DFT results

monoclinic AlGa₂YN₄ (space group No. 6); PET-OMAD-S (machine-learned potential); formation energy -0.96 eV per atom
Tl2Se, sheet; DFT-LDA; ionization energy 4.54 eV
Sn5C4Ge (space group R3m); rev-vdW-DF2; density 6.450 g/cm³; mean distance to the nearest neighbour 2.245 Å; lattice constant a 3.670 Å; lattice constant c 47.28 Å; mean distance from the Sn site to its first shell of neighbours 2.226 Å
hexagonal MoWSe₄ (space group No. 187); rev-vdW-DF2; volume 20.6 Å³ per atom